Within r²SCAN+U, Ba₂EuPuO₆ in P2₁/c is found to have a mean Bader effective charge Q_B of Ba of 1.57 e, a mean Bader effective charge Q_B of Eu of 2.05 e, a mean Bader effective charge Q_B of Pu of 2.56 e and a mean Bader effective charge Q_B of O of -1.29 e. CaPtH₆ in R-3m was studied in DFT (r2SCAN), where its mean Bader effective charge Q_B of Ca equals 1.61 e, its mean Bader effective charge Q_B of Pt equals -0.01 e and its mean Bader effective charge Q_B of H equals -0.27 e. Within r²SCAN+rVV10, AgHgSI in P2₁2₁2₁ is found to have a mean Bader effective charge Q_B of Ag of 0.39 e, a mean Bader effective charge Q_B of Hg of 0.55 e, a mean Bader effective charge Q_B of S of -0.51 e and a mean Bader effective charge Q_B of I of -0.43 e. C₁₆H₁₁AgN₄O₃ in P-1 was studied in r²SCAN+rVV10, where its mean Bader effective charge Q_B of Ag equals 0.66 e, its mean Bader effective charge Q_B of C equals 0.18 e, its mean Bader effective charge Q_B of O equals -0.59 e, its mean Bader effective charge Q_B of N equals -0.76 e and its mean Bader effective charge Q_B of H equals 0.11 e. CsSrCuI₄ in P2₁/m was studied in r²SCAN+rVV10, where its mean Bader effective charge Q_B of Cs equals 0.83 e, its mean Bader effective charge Q_B of Sr equals 1.56 e, its mean Bader effective charge Q_B of Cu equals 0.34 e and its mean Bader effective charge Q_B of I equals -0.68 e. Within DFT (r2SCAN), Tm₃Pt₄ in R-3 is found to have a mean Bader effective charge Q_B of Tm of 1.73 e and a mean Bader effective charge Q_B of Pt of -1.29 e. Ti2Cr3Fe in R-3m was studied in DFT (r2SCAN), where its mean Bader effective charge Q_B of Ti equals 1.27 e, its mean Bader effective charge Q_B of Cr equals -0.48 e and its mean Bader effective charge Q_B of Fe equals -1.09 e. Zr3Co3Ge3H2 in P-62m was studied in DFT (r2SCAN), where its mean Bader effective charge Q_B of Zr equals 1.62 e, its mean Bader effective charge Q_B of Co equals -0.63 e, its mean Bader effective charge Q_B of Ge equals -0.64 e and its mean Bader effective charge Q_B of H equals -0.54 e.